First-principles data

## Hg₂Co₂O₂(SO₄)₂·H₂O (No. 57)
HSE06 results
computed band-gap energy: 3.34 eV